When V_C× (next to 1 Ge and 3 Si) in monoclinic Ge6Si5C3 (Cm) (28-atom cell) is calculated with DFT (r2SCAN), the N(E) within ~0.4 eV of EF is 0.132 states/eV per atom.

We ran DFT (r2SCAN) on Rh_Al in hexagonal AlB2 (aluminum diboride) (P6/mmm) (1 in 18) and found that its N(E) within ~0.4 eV of EF is 0.133 states/eV per atom.

We ran DFT (r2SCAN) on monoclinic Ru8PtRh3 (C2) (far pair) and found that its N(E) within ~0.4 eV of EF is 1.002 states/eV per atom and its pair interaction energy (negative = attractive) is 0.125 eV.

When Mg6Pd5Sn (C2/m) is calculated with OFR2, the N(E) within ~0.4 eV of EF is 0.354 states/eV per atom.

We ran DFT (r2SCAN) on Ga_Si in tetragonal Ni6SiS2 (I4mm) (1 in 4) and found that its N(E) within ~0.4 eV of EF is 0.603 states/eV per atom.

We ran HSEsol on hexagonal Ni6TiGe4 (P-6m2) and found that its N(E) within ~0.4 eV of EF is 0.374 states/eV per atom.

When Ni_Fe in monoclinic FeCo2AlC (P2/m) (1 in 6) is calculated with DFT (r2SCAN), the N(E) within ~0.4 eV of EF is 0.516 states/eV per atom, the spin polarization P close to the Fermi level is -28.97 %, the M_tot per cell is 22.22 Bohr magnetons and the maximum local spin moment is 2.215 Bohr magnetons.

We ran hybrid DFT (HSE06) on Ti_Nb× in tetragonal TiNb2Sb (P42/mmc) (32-atom cell) and found that its N(E) within ~0.4 eV of EF is 0.843 states/eV per atom.

We ran HISS on PtAu11Sn12Sb12 (R3) and found that its N(E) within ~0.4 eV of EF is 0.392 states/eV per atom.

We ran DFT (r2SCAN) on Hf_Y (site 1 of 2) in tetragonal LaY4In5 (P4/mmm) (1 in 16) and found that its N(E) within ~0.4 eV of EF is 0.583 states/eV per atom.

We ran DFT-PBEsol on a neutral Ca vacancy in CaLaY2Ru (P4/mmm) (30-atom cell) and found that its N(E) within ~0.4 eV of EF is 1.043 states/eV per atom.

When Ru_Mo in trigonal TaWMoN3 (P3) (1 in 6) is calculated with DFT (r2SCAN), the N(E) within ~0.4 eV of EF is 0.482 states/eV per atom.